DFT results

RhLi2H3 [Immm], spin-orbit: if heavy by r²SCAN -> r2SCAN logarithmically averaged phonon energy ħω_log, with the spin-orbit coupling correction if any 60.5 meV, clean-limit London penetration depth (r2SCAN, with any spin-orbit correction) 38 nm, coherence length ξ of the defect-free superconductor from r2SCAN, with any correction for spin-orbit interaction 1367 nm, λep⟨(ħω)²⟩ in r²SCAN, including any correction for spin–orbit coupling 2988 meV²
CsSi2 [P-3m1], spin-orbit: if heavy by r²SCAN -> r2SCAN logarithmically averaged phonon energy ħω_log, with the spin-orbit coupling correction if any 13.5 meV, clean-limit London penetration depth (r2SCAN, with any spin-orbit correction) 77 nm, coherence length ξ of the defect-free superconductor from r2SCAN, with any correction for spin-orbit interaction 528 nm, r2SCAN pairing gap variation over the Fermi surface, with spin-orbit correction if any 81 %, λep⟨(ħω)²⟩ in r²SCAN, including any correction for spin–orbit coupling 216 meV²
Nb4CN2 [Cmmm], spin-orbit: if heavy by r²SCAN -> r2SCAN logarithmically averaged phonon energy ħω_log, with the spin-orbit coupling correction if any 21.8 meV, clean-limit London penetration depth (r2SCAN, with any spin-orbit correction) 48 nm, coherence length ξ of the defect-free superconductor from r2SCAN, with any correction for spin-orbit interaction 49 nm, r2SCAN pairing gap variation over the Fermi surface, with spin-orbit correction if any 111 %, λep⟨(ħω)²⟩ in r²SCAN, including any correction for spin–orbit coupling 784 meV²
MgNaB4 [P6/mmm], spin-orbit: if heavy by r²SCAN -> r2SCAN logarithmically averaged phonon energy ħω_log, with the spin-orbit coupling correction if any 57.6 meV, clean-limit London penetration depth (r2SCAN, with any spin-orbit correction) 45 nm, coherence length ξ of the defect-free superconductor from r2SCAN, with any correction for spin-orbit interaction 28 nm, r2SCAN pairing gap variation over the Fermi surface, with spin-orbit correction if any 167 %, λep⟨(ħω)²⟩ in r²SCAN, including any correction for spin–orbit coupling 2946 meV²
Pd6PH2 [Pmma], spin-orbit: if heavy by r²SCAN -> r2SCAN logarithmically averaged phonon energy ħω_log, with the spin-orbit coupling correction if any 24.2 meV, clean-limit London penetration depth (r2SCAN, with any spin-orbit correction) 59 nm, coherence length ξ of the defect-free superconductor from r2SCAN, with any correction for spin-orbit interaction 58 nm, r2SCAN pairing gap variation over the Fermi surface, with spin-orbit correction if any 156 %, λep⟨(ħω)²⟩ in r²SCAN, including any correction for spin–orbit coupling 873 meV²
BeCuSi [F-43m], spin-orbit: if heavy by r²SCAN -> r2SCAN logarithmically averaged phonon energy ħω_log, with the spin-orbit coupling correction if any 16.9 meV, clean-limit London penetration depth (r2SCAN, with any spin-orbit correction) 32 nm, coherence length ξ of the defect-free superconductor from r2SCAN, with any correction for spin-orbit interaction 248 nm, r2SCAN pairing gap variation over the Fermi surface, with spin-orbit correction if any 24 %, λep⟨(ħω)²⟩ in r²SCAN, including any correction for spin–orbit coupling 574 meV²
Al3Ca [R-3m], spin-orbit: if heavy by r²SCAN -> r2SCAN logarithmically averaged phonon energy ħω_log, with the spin-orbit coupling correction if any 19.6 meV, clean-limit London penetration depth (r2SCAN, with any spin-orbit correction) 55 nm, coherence length ξ of the defect-free superconductor from r2SCAN, with any correction for spin-orbit interaction 427 nm, r2SCAN pairing gap variation over the Fermi surface, with spin-orbit correction if any 33 %, λep⟨(ħω)²⟩ in r²SCAN, including any correction for spin–orbit coupling 287 meV²
Ag4CaBa [P6/mmm], spin-orbit: if heavy by r²SCAN -> r2SCAN logarithmically averaged phonon energy ħω_log, with the spin-orbit coupling correction if any 7.1 meV, λep⟨(ħω)²⟩ in r²SCAN, including any correction for spin–orbit coupling 21 meV²
BaSi2 [I4_1/amd], spin-orbit: if heavy by r²SCAN -> r2SCAN logarithmically averaged phonon energy ħω_log, with the spin-orbit coupling correction if any 15.7 meV, clean-limit London penetration depth (r2SCAN, with any spin-orbit correction) 84 nm, coherence length ξ of the defect-free superconductor from r2SCAN, with any correction for spin-orbit interaction 531 nm, λep⟨(ħω)²⟩ in r²SCAN, including any correction for spin–orbit coupling 227 meV²
Al5Nb [P-62c], spin-orbit: if heavy by r²SCAN -> r2SCAN logarithmically averaged phonon energy ħω_log, with the spin-orbit coupling correction if any 22.1 meV, clean-limit London penetration depth (r2SCAN, with any spin-orbit correction) 78 nm, coherence length ξ of the defect-free superconductor from r2SCAN, with any correction for spin-orbit interaction 15 nm, r2SCAN pairing gap variation over the Fermi surface, with spin-orbit correction if any 23 %, λep⟨(ħω)²⟩ in r²SCAN, including any correction for spin–orbit coupling 686 meV², clean-limit depairing current density 113 MA/cm²
Ru2NbTi [Fm-3m], spin-orbit: if heavy by r²SCAN -> r2SCAN logarithmically averaged phonon energy ħω_log, with the spin-orbit coupling correction if any 16.6 meV, clean-limit London penetration depth (r2SCAN, with any spin-orbit correction) 63 nm, coherence length ξ of the defect-free superconductor from r2SCAN, with any correction for spin-orbit interaction 13 nm, r2SCAN pairing gap variation over the Fermi surface, with spin-orbit correction if any 29 %, λep⟨(ħω)²⟩ in r²SCAN, including any correction for spin–orbit coupling 405 meV²
Tc4YSi2 [Cmmm], spin-orbit: if heavy by r²SCAN -> r2SCAN logarithmically averaged phonon energy ħω_log, with the spin-orbit coupling correction if any 20.5 meV, clean-limit London penetration depth (r2SCAN, with any spin-orbit correction) 65 nm, coherence length ξ of the defect-free superconductor from r2SCAN, with any correction for spin-orbit interaction 35 nm, r2SCAN pairing gap variation over the Fermi surface, with spin-orbit correction if any 49 %, λep⟨(ħω)²⟩ in r²SCAN, including any correction for spin–orbit coupling 484 meV², thermodynamic critical magnetic field at 0 K 111 mT
Sc2BC2 [I4/mmm], spin-orbit: if heavy by r²SCAN -> r2SCAN logarithmically averaged phonon energy ħω_log, with the spin-orbit coupling correction if any 42.7 meV, λep⟨(ħω)²⟩ in r²SCAN, including any correction for spin–orbit coupling 947 meV²
Al3Li [R-3m], spin-orbit: if heavy by r²SCAN -> r2SCAN logarithmically averaged phonon energy ħω_log, with the spin-orbit coupling correction if any 23.5 meV, clean-limit London penetration depth (r2SCAN, with any spin-orbit correction) 26 nm, coherence length ξ of the defect-free superconductor from r2SCAN, with any correction for spin-orbit interaction 590 nm, r2SCAN pairing gap variation over the Fermi surface, with spin-orbit correction if any 50 %, λep⟨(ħω)²⟩ in r²SCAN, including any correction for spin–orbit coupling 397 meV²
Sc6Zr2C6NH [Fm-3m], spin-orbit: if heavy by r²SCAN -> r2SCAN logarithmically averaged phonon energy ħω_log, with the spin-orbit coupling correction if any 44.6 meV, clean-limit London penetration depth (r2SCAN, with any spin-orbit correction) 54 nm, coherence length ξ of the defect-free superconductor from r2SCAN, with any correction for spin-orbit interaction 122 nm, r2SCAN pairing gap variation over the Fermi surface, with spin-orbit correction if any 62 %, λep⟨(ħω)²⟩ in r²SCAN, including any correction for spin–orbit coupling 1222 meV²
TcNbN [P4/nmm], spin-orbit: if heavy by r²SCAN -> r2SCAN logarithmically averaged phonon energy ħω_log, with the spin-orbit coupling correction if any 23.7 meV, clean-limit London penetration depth (r2SCAN, with any spin-orbit correction) 46 nm, coherence length ξ of the defect-free superconductor from r2SCAN, with any correction for spin-orbit interaction 89 nm, r2SCAN pairing gap variation over the Fermi surface, with spin-orbit correction if any 83 %, λep⟨(ħω)²⟩ in r²SCAN, including any correction for spin–orbit coupling 564 meV²
CuNbZr [P4/nmm], spin-orbit: if heavy by r²SCAN -> r2SCAN logarithmically averaged phonon energy ħω_log, with the spin-orbit coupling correction if any 15.5 meV, clean-limit London penetration depth (r2SCAN, with any spin-orbit correction) 51 nm, coherence length ξ of the defect-free superconductor from r2SCAN, with any correction for spin-orbit interaction 79 nm, r2SCAN pairing gap variation over the Fermi surface, with spin-orbit correction if any 63 %, λep⟨(ħω)²⟩ in r²SCAN, including any correction for spin–orbit coupling 222 meV²
ZrSc2BC3 [P4/mmm], spin-orbit: if heavy by r²SCAN -> r2SCAN logarithmically averaged phonon energy ħω_log, with the spin-orbit coupling correction if any 41.0 meV, λep⟨(ħω)²⟩ in r²SCAN, including any correction for spin–orbit coupling 832 meV²
Al3GaZn3 [R-3], spin-orbit: if heavy by r²SCAN -> r2SCAN logarithmically averaged phonon energy ħω_log, with the spin-orbit coupling correction if any 14.8 meV, clean-limit London penetration depth (r2SCAN, with any spin-orbit correction) 25 nm, coherence length ξ of the defect-free superconductor from r2SCAN, with any correction for spin-orbit interaction 550 nm, r2SCAN pairing gap variation over the Fermi surface, with spin-orbit correction if any 25 %, λep⟨(ħω)²⟩ in r²SCAN, including any correction for spin–orbit coupling 235 meV²
Ni2ScB2C [I4/mmm], spin-orbit: if heavy by r²SCAN -> r2SCAN logarithmically averaged phonon energy ħω_log, with the spin-orbit coupling correction if any 22.3 meV, clean-limit London penetration depth (r2SCAN, with any spin-orbit correction) 65 nm, coherence length ξ of the defect-free superconductor from r2SCAN, with any correction for spin-orbit interaction 8 nm, r2SCAN pairing gap variation over the Fermi surface, with spin-orbit correction if any 66 %, λep⟨(ħω)²⟩ in r²SCAN, including any correction for spin–orbit coupling 1602 meV², clean-limit depairing current density 287 MA/cm²
MoB2 [R-3m], spin-orbit: if heavy by r²SCAN -> r2SCAN logarithmically averaged phonon energy ħω_log, with the spin-orbit coupling correction if any 25.4 meV, clean-limit London penetration depth (r2SCAN, with any spin-orbit correction) 45 nm, coherence length ξ of the defect-free superconductor from r2SCAN, with any correction for spin-orbit interaction 82 nm, r2SCAN pairing gap variation over the Fermi surface, with spin-orbit correction if any 74 %, λep⟨(ħω)²⟩ in r²SCAN, including any correction for spin–orbit coupling 980 meV²
InZn3O4 [I-42m], spin-orbit: if heavy by r²SCAN -> r2SCAN logarithmically averaged phonon energy ħω_log, with the spin-orbit coupling correction if any 26.6 meV, clean-limit London penetration depth (r2SCAN, with any spin-orbit correction) 71 nm, coherence length ξ of the defect-free superconductor from r2SCAN, with any correction for spin-orbit interaction 485 nm, r2SCAN pairing gap variation over the Fermi surface, with spin-orbit correction if any 19 %, λep⟨(ħω)²⟩ in r²SCAN, including any correction for spin–orbit coupling 521 meV²
Mo2C [Pbcn], spin-orbit: if heavy by r²SCAN -> r2SCAN logarithmically averaged phonon energy ħω_log, with the spin-orbit coupling correction if any 23.3 meV, clean-limit London penetration depth (r2SCAN, with any spin-orbit correction) 55 nm, coherence length ξ of the defect-free superconductor from r2SCAN, with any correction for spin-orbit interaction 56 nm, r2SCAN pairing gap variation over the Fermi surface, with spin-orbit correction if any 29 %, λep⟨(ħω)²⟩ in r²SCAN, including any correction for spin–orbit coupling 765 meV²
V3SiC [Cmcm], spin-orbit: if heavy by r²SCAN -> r2SCAN logarithmically averaged phonon energy ħω_log, with the spin-orbit coupling correction if any 29.0 meV, clean-limit London penetration depth (r2SCAN, with any spin-orbit correction) 75 nm, coherence length ξ of the defect-free superconductor from r2SCAN, with any correction for spin-orbit interaction 323 nm, λep⟨(ħω)²⟩ in r²SCAN, including any correction for spin–orbit coupling 578 meV²